DFT results

compound; case; theory; electron work function [eV]
HfZrNbS6; sheet; HSE06; 5.43